Computed values

bare NiSi(010), in the setting Pnma, whose b is the shortest axis, Br atom (bonded to Si; one of 3 alike) of intact adsorbed SiBr4, coverage 0.89 per nm²
functional: r2SCAN ΔSCF on r2SCAN+rVV10 geometries
remark: not checked against measurements; the thin slab distorts; the surface is metastable, as it has a lower form; at best metastable, as a reacted form is lower
Br 3d5/2 XPS shift due to initial-state effects, relative to Si-bound Br in SiBr4 vapor, after adding the work function of the surface without adsorbate: 0.73 eV

Si3N4(0001) (β phase, NH2: 6.0 nm⁻², NH: 6.0 nm⁻²), Br atom (bonded to Br, and to N of the surface; accepting an H bond from N) of intact adsorbed Br2, coverage 0.67 per nm²
functional: r2SCAN ΔSCF on r2SCAN+rVV10 geometries
remark: not checked against measurements
initial-state term of ΔE_B(Br 3d5/2) relative to Br bonded to Br in gaseous Br2: -1.57 eV

(0001)-oriented α-Al2O3 with its surface hydroxylated to 15.3 bridging OH per nm², Br atom (bonded to 3 F, and to O of the surface) of intact adsorbed BrF3, coverage 0.73 per nm²
functional: r2SCAN ΔSCF on r2SCAN+rVV10 geometries
remark: not checked against measurements
Br 3d5/2 CLS in the initial-state approximation, relative to Br bonded to 3 F in an isolated BrF3 molecule: -1.75 eV